Calculated properties

formula  symmetry  functional  remark  alloy formation enthalpy from the P-6m2 parent compounds Y2Cu2Te and Y2Cu2Se [meV atom⁻¹]
Y6Cu6Te2Se  P-62m  mBEEF  doubtful: it includes the strain energy of another functional's geometry  5.128